* CdHg5Te6 [C2], +2% biaxial strain in the (001) plane: GLLB-SC electron effective mass m* 0.33 m0
* InBN2 [R3m], at 1 GPa: HSE06@PBE calculated Eg (direct) 1.903 eV
* Tl2MnCoBr6 [P-3m1]: PET-OMat-S (machine-learned potential) volume 31 A^3/atom
* Sc4GaN5 [R-3m]: PET-OMAD-S (machine-learned potential) volume 11 A^3/atom